Simulation summary

Task: estimate the RPBE result for Al_Ni at the Σ3 (111)[1-10] STGB in CsCl-type NiAl (one antisite atom per 0.57 nm²) (remark: not checked against measurements; a lower, rearranged form isn't counted).
Answer: Rice-Wang change in the work of separation per antisite atom (negative if embrittling) (antisite atom at its most stable site on either fracture surface) -1.01 eV

Task: estimate the RPBE result for Si substituting for Co at the coincidence interface of Si-terminated CoSi2(111) with Ru(0001) (one antisite atom per 0.86 nm², matched at 7:13 surface cells, rotated by 5.2°, Ru strained by 2% and 2%) (remark: the same calculation in r2SCAN missed its lab check; an idealized interface, with no sites tried inside the Ru; the conductor would break within itself first).
Answer: Rice-Wang change in the work of separation per antisite atom (negative if embrittling) (antisite atom on the Ru fracture surface) 0.06 eV

Q: What does RPBE give for Si substituting for Co at the coincidence interface of Si-terminated CoSi2(111) with N-terminated WC-type TaN(0001) (one antisite atom per 0.86 nm², matched at 7:12 surface cells, rotated by 10.9°, TaN strained by -2.2% and -2.2%) (remark: the same calculation in r2SCAN missed its lab check; an idealized interface, with no sites tried inside the TaN; a lower structure may exist; the clean interface may be only metastable; the conductor would break within itself first; the fracture surfaces are metastable)?
A: The Rice-Wang change in the work of separation per antisite atom (negative if embrittling) (antisite atom on the TaN fracture surface) is -0.85 eV.

Q: What does r²SCAN give for Si on the Ti site at the (131) twin boundary in C54 TiSi2 (one antisite atom per 0.73 nm², with a the shortest axis and c the longest) (remark: not checked against measurements)?
A: The Rice-Wang change in the work of separation per antisite atom (negative if embrittling) (antisite atom left where the cleavage finds it) is -0.46 eV, the change in the work of separation per area (antisite atom left where the cleavage finds it) is -0.10 J/m² and the free-surface segregation energy from a substitutional site in bulk TiSi2 (negative if bound) (antisite atom left where the cleavage finds it) is -1.68 eV.

Q: What does r²SCAN give for Ni substituting for Al at the metastable form of the coincidence interface of NiAl(110) with N-terminated wurtzite AlN(000-1) (one antisite atom per 0.93 nm², matched at 8:11 surface cells, rotated by 12.4°, AlN strained by 3.7% and -2.7%) (remark: this method missed its lab check; an idealized interface, with no sites tried inside the AlN; the clean interface may be only metastable; the conductor would break within itself first; the fracture surfaces are metastable)?
A: The Rice-Wang change in the work of separation per antisite atom (negative if embrittling) (antisite atom on the NiAl fracture surface) is 0.23 eV and the change in the work of separation per area (antisite atom on the NiAl fracture surface) is 0.04 J/m².

Q: What does r²SCAN give for Si substituting for Ni at the coincidence interface of Si-terminated NiSi2(111) with Ti-terminated TiN(111) (one antisite atom per 0.88 nm², matched at 7:12 surface cells, rotated by 10.9°, TiN strained by -2.8% and -2.8%) (remark: this method missed its lab check; an idealized interface, with no sites tried inside the TiN; the conductor would break within itself first)?
A: The Rice-Wang change in the work of separation per antisite atom (negative if embrittling) (antisite atom on the NiSi2 fracture surface) is -0.05 eV and the change in the work of separation per area (antisite atom on the NiSi2 fracture surface) is -0.01 J/m².

Task: estimate the r²SCAN result for Ru_Al at the Σ3 (111)[1-10] STGB in CsCl-type RuAl (one antisite atom per 0.62 nm²) (remark: not checked against measurements; the fracture surfaces are metastable).
Answer: Rice-Wang change in the work of separation per antisite atom (negative if embrittling) (antisite atom at its most stable site on either fracture surface) -0.02 eV, change in the work of separation per area (antisite atom at its most stable site on either fracture surface) -0.01 J/m² and free-surface segregation energy from a substitutional site in bulk RuAl (negative if bound) (antisite atom at its most stable site on either fracture surface) -0.36 eV

Task: estimate the RPBE result for Si substituting for Co at the coincidence interface of Si-terminated CoSi2(111) with Si-terminated 3C-SiC(111) (one antisite atom per 1.10 nm², matched at 9:13 surface cells, rotated by 13.9°, SiC strained by 1.5% and 1.5%) (remark: the same calculation in r2SCAN missed its lab check; an idealized interface, with no sites tried inside the SiC).
Answer: Rice-Wang change in the work of separation per antisite atom (negative if embrittling) (antisite atom on the CoSi2 fracture surface) -1.28 eV

Q: What does r²SCAN give for Sc replacing Al at the coincidence interface between Al3Sc(111) and Ru(0001) (one antisite atom per 0.87 nm², matched at 3:13 surface cells, rotated by 16.1°, Ru strained by 2.7% and 2.7%) (remark: this method missed its lab check; an idealized interface, with no sites tried inside the Ru; the conductor would break within itself first)?
A: The Rice-Wang change in the work of separation per antisite atom (negative if embrittling) (antisite atom on the Ru fracture surface) is -0.28 eV and the change in the work of separation per area (antisite atom on the Ru fracture surface) is -0.05 J/m².

Q: What does PBEsol give for Mo substituting for Si at the coincidence interface of tetragonal MoSi2(110) with N-terminated wurtzite AlN(000-1) (one antisite atom per 0.71 nm², matched at 4:9 surface cells, rotated by 0.1°, AlN strained by -2.8% and -3.1%) (remark: the same calculation in r2SCAN missed its lab check; an idealized interface, with no sites tried inside the AlN; the conductor would break within itself first; the fracture surfaces are metastable)?
A: The Rice-Wang change in the work of separation per antisite atom (negative if embrittling) (antisite atom on the MoSi2 fracture surface) is -0.84 eV.

Task: estimate the PBEsol result for the Si_Ni substitutional defect at the (111) twin boundary in MnP-type NiSi (one antisite atom per 1.14 nm²) (remark: not checked against measurements; the cut leaves faces that lie above the crystal's plain ones).
Answer: Rice-Wang change in the work of separation per antisite atom (negative if embrittling) (antisite atom at its most stable site on either fracture surface) -1.63 eV

Q: What does r²SCAN give for Si substituting for Mo at the coincidence interface of tetragonal MoSi2(110) with Ti-terminated TiN(111) (one antisite atom per 0.71 nm², matched at 4:9 surface cells, rotated by 0.1°, TiN strained by 0.9% and 0.6%) (remark: this method missed its lab check; an idealized interface, with no sites tried inside the TiN; the conductor would break within itself first)?
A: The Rice-Wang change in the work of separation per antisite atom (negative if embrittling) (antisite atom on the MoSi2 fracture surface) is -0.44 eV and the change in the work of separation per area (antisite atom on the MoSi2 fracture surface) is -0.10 J/m².

Task: estimate the PBEsol result for Al substituting for Sc at the coincidence interface of Al3Sc(111) with Si-terminated 3C-SiC(111) (one antisite atom per 1.16 nm², matched at 4:13 surface cells, rotated by 13.9°, SiC strained by 4.1% and 4.1%) (remark: the same calculation in r2SCAN missed its lab check; an idealized interface, with no sites tried inside the SiC; the conductor would break within itself first).
Answer: Rice-Wang change in the work of separation per antisite atom (negative if embrittling) (antisite atom on the Al3Sc fracture surface) 0.30 eV

Q: What does RPBE give for Sc-site Al at the [001] symmetric tilt Σ5 (210) boundary in the L1₂ intermetallic Al3Sc (one antisite atom per 1.12 nm²) (remark: not checked against measurements)?
A: The Rice-Wang change in the work of separation per antisite atom (negative if embrittling) (antisite atom left where the cleavage finds it) is -0.11 eV.

Q: What does RPBE give for Cu substituting for Al at the coincidence interface of Al-terminated θ-CuAl2(001) with Ti(0001) (one antisite atom per 1.08 nm², matched at 3:15 surface cells, rotated by 15°, Ti strained by 0.1% and -3.6%) (remark: the same calculation in r2SCAN missed its lab check; an idealized interface, with no sites tried inside the Ti; the partner has distorted; the interface was relaxed in a higher electronic state; the conductor would break within itself first)?
A: The Rice-Wang change in the work of separation per antisite atom (negative if embrittling) (antisite atom on the Ti fracture surface) is 0.20 eV.

Task: estimate the RPBE result for Si_Co substitutional defect at the coincidence-site interface of B20-type CoSi(001) and Ti-terminated TiN(111) (one antisite atom per 1.15 nm², matched at 6:15 surface cells, rotated by 0°, TiN strained by 1.5% and -2.4%) (remark: the same calculation in r2SCAN missed its lab check; an idealized interface, with no sites tried inside the TiN; the interface was relaxed in a higher electronic state; the conductor would break within itself first).
Answer: Rice-Wang change in the work of separation per antisite atom (negative if embrittling) (antisite atom on the TiN fracture surface) -0.48 eV

Q: What does r²SCAN give for substitutional Ni on Al sites at the NiAl(110)/O-terminated α-quartz SiO2(0001) coincidence interface (one antisite atom per 1.74 nm², matched at 15:8 surface cells, rotated by 30°, SiO2 strained by 2.9% and 0.8%) (remark: this method missed its lab check; an idealized interface, with no sites tried inside the SiO2; the partner has distorted; the conductor would break within itself first; the fracture surfaces are metastable; the bare oxygen-rich face may have a lower form)?
A: The Rice-Wang change in the work of separation per antisite atom (negative if embrittling) (antisite atom on the NiAl fracture surface) is -0.43 eV and the change in the work of separation per area (antisite atom on the NiAl fracture surface) is -0.04 J/m².

Q: What does r²SCAN give for Al substituting for Ru at the coincidence interface of RuAl(110) with Ti-terminated TiN(111) (one antisite atom per 1.64 nm², matched at 13:21 surface cells, rotated by 11.3°, TiN strained by 1.7% and -1.2%) (remark: this method missed its lab check; an idealized interface, with no sites tried inside the TiN; the conductor would break within itself first)?
A: The Rice-Wang change in the work of separation per antisite atom (negative if embrittling) (antisite atom on the TiN fracture surface) is 0.73 eV and the change in the work of separation per area (antisite atom on the TiN fracture surface) is 0.07 J/m².

Q: What does r²SCAN give for Mo substituting for Si at the coincidence interface of tetragonal MoSi2(110) with N-terminated WC-type TaN(0001) (one antisite atom per 0.71 nm², matched at 4:9 surface cells, rotated by 0.1°, TaN strained by 2.8% and 2.5%) (remark: this method missed its lab check; an idealized interface, with no sites tried inside the TaN; the host has moments that may be an artifact; the fracture surfaces are metastable)?
A: The Rice-Wang change in the work of separation per antisite atom (negative if embrittling) (antisite atom on the MoSi2 fracture surface) is -0.49 eV and the change in the work of separation per area (antisite atom on the MoSi2 fracture surface) is -0.11 J/m².

Q: What does PBEsol give for Si substituting for Ti at the coincidence interface of C54 TiSi2(001) with Ti-terminated TiN(111) (one antisite atom per 1.38 nm², matched at 7:19 surface cells, rotated by 4.2°, TiN strained by -3.1% and -3.6%, with a the shortest axis and c the longest) (remark: the same calculation in r2SCAN missed its lab check; an idealized interface, with no sites tried inside the TiN; the host has moments that may be an artifact; the interface was relaxed in a higher electronic state; the conductor would break within itself first)?
A: The Rice-Wang change in the work of separation per antisite atom (negative if embrittling) (antisite atom on the TiSi2 fracture surface) is -0.05 eV.

Q: What does RPBE give for Si substituting for W at the coincidence interface of tetragonal WSi2(110) with Ta-terminated WC-type TaN(0001) (one antisite atom per 0.71 nm², matched at 4:9 surface cells, rotated by 0.2°, TaN strained by 3.1% and 2.3%) (remark: the same calculation in r2SCAN missed its lab check; an idealized interface, with no sites tried inside the TaN; the conductor would break within itself first)?
A: The Rice-Wang change in the work of separation per antisite atom (negative if embrittling) (antisite atom on the WSi2 fracture surface) is -0.71 eV.

Q: What does RPBE+D4 give for Ti substituting for Si at the coincidence interface of C54 TiSi2(001) with two sheets of graphene (one antisite atom per 0.59 nm², matched at 1:4 surface cells, rotated by 0.1°, graphene strained by -2.8% and -3.4%, with a the shortest axis and c the longest) (remark: the same calculation in r2SCAN missed its lab check; an idealized interface, with no sites tried inside the graphene)?
A: The Rice-Wang change in the work of separation per antisite atom (negative if embrittling) (antisite atom on the TiSi2 fracture surface) is 0.11 eV.

Task: estimate the PBEsol result for Al substituting for Co at the coincidence interface of CoAl(110) with Si-terminated 3C-SiC(111) (one antisite atom per 0.90 nm², matched at 8:11 surface cells, rotated by 12.4°, SiC strained by 3.1% and -3.3%) (remark: the same calculation in r2SCAN missed its lab check; an idealized interface, with no sites tried inside the SiC; the host has moments that may be an artifact; the interface was relaxed in a higher electronic state).
Answer: Rice-Wang change in the work of separation per antisite atom (negative if embrittling) (antisite atom on the CoAl fracture surface) -0.80 eV

Task: estimate the r²SCAN result for silicon substituting for nickel at the Σ5 (310)[001] symmetric tilt grain boundary in fluorite NiSi2 (one antisite atom per 0.92 nm²) (remark: not checked against measurements; the fracture surfaces are metastable; the cut leaves faces that lie above the crystal's plain ones).
Answer: Rice-Wang change in the work of separation per antisite atom (negative if embrittling) (antisite atom at its most stable site on either fracture surface) -1.02 eV, change in the work of separation per area (antisite atom at its most stable site on either fracture surface) -0.18 J/m² and free-surface segregation energy from a substitutional site in bulk NiSi2 (negative if bound) (antisite atom at its most stable site on either fracture surface) -2.63 eV

Task: estimate the RPBE result for W replacing Si at the (211) twin in C11b-structured WSi2 (one antisite atom per 0.85 nm²) (remark: not checked against measurements).
Answer: Rice-Wang change in the work of separation per antisite atom (negative if embrittling) (antisite atom left where the cleavage finds it) 0.67 eV

Task: estimate the r²SCAN result for Co substituting for Si at the coincidence interface of Si-terminated CoSi2(111) with N-terminated wurtzite AlN(000-1) (one antisite atom per 1.10 nm², matched at 9:13 surface cells, rotated by 13.9°, AlN strained by 0.7% and 0.7%) (remark: this method missed its lab check; an idealized interface, with no sites tried inside the AlN; the conductor would break within itself first).
Answer: Rice-Wang change in the work of separation per antisite atom (negative if embrittling) (antisite atom on the CoSi2 fracture surface) -0.18 eV and change in the work of separation per area (antisite atom on the CoSi2 fracture surface) -0.03 J/m²

Q: What does r²SCAN give for Co substituting for Si at the coincidence interface of B20 CoSi(001) with Ti(0001) (one antisite atom per 1.15 nm², matched at 6:15 surface cells, rotated by 0°, Ti strained by 3.4% and -0.5%) (remark: this method missed its lab check; an idealized interface, with no sites tried inside the Ti; the partner has distorted; a lower structure may exist; the host has moments that may be an artifact; the interface was relaxed in a higher electronic state; the conductor would break within itself first)?
A: The Rice-Wang change in the work of separation per antisite atom (negative if embrittling) (antisite atom on the CoSi fracture surface) is 0.43 eV and the change in the work of separation per area (antisite atom on the CoSi fracture surface) is 0.06 J/m².

Task: estimate the PBEsol result for Cu substituting for Al at the coincidence interface of Al-terminated θ-CuAl2(001) with O-terminated α-quartz SiO2(0001) (one antisite atom per 1.08 nm², matched at 3:5 surface cells, rotated by 15°, SiO2 strained by 3.5% and -0.4%) (remark: the same calculation in r2SCAN missed its lab check; an idealized interface, with no sites tried inside the SiO2; the partner has distorted; a lower structure may exist; the conductor would break within itself first; the fracture surfaces are metastable; the bare oxygen-rich face may have a lower form).
Answer: Rice-Wang change in the work of separation per antisite atom (negative if embrittling) (antisite atom on the CuAl2 fracture surface) 0.12 eV